Computed values

migration of silicon in the plane of the coincidence interface between Rh(111) and the Ti-terminated (111) face of TiN, lattices matched 16:13 by surface cells, in-plane rotation 13.9°, TiN lattice strained to fit by -0.4% and -0.4%
functional: RPBE
remark: the same calculation in r2SCAN missed its lab check; an idealized interface
segregation energy from its most stable site in bulk Rh (negative if bound): 0.01 eV

Ni diffusion along the coincidence interface of Rh(111) with β-Si3N4(0001), matched at 25:3 surface cells, rotated by 30°, Si3N4 strained by 2% and 2%
functional: RPBE
remark: the same calculation in r2SCAN missed its lab check; an idealized interface
segregation energy from its most stable site in bulk Rh (negative if bound): -0.31 eV

interfacial diffusion of As at the Rh(111)/α-Al2O3(0001) coincidence interface with Al termination, lattices matched 3:1 by surface cells, in-plane rotation 30°, Al2O3 lattice strained to fit by -2.2% and -2.2%
functional: PBEsol
remark: the same calculation in r2SCAN missed its lab check; an idealized interface; the cell's two interfaces act on each other across the thin layer
segregation energy from its most stable site in bulk Rh (negative if bound): -0.58 eV

Sn diffusion along the Σ9 (221)[1-10] symmetric tilt grain boundary in fcc Rh
functional: RPBE
remark: the same calculation in r2SCAN missed its lab check
segregation energy from its most stable site in bulk Rh (negative if bound): -0.24 eV